Computed values

Cs3Zr2Cl9 in No. 167 | r²SCAN+rVV10 | net moment 0.00 μB per atom
KLuSe2 in R-3m | r2SCAN | density 5.54 g/cm³ | cohesive energy 4.54 eV/atom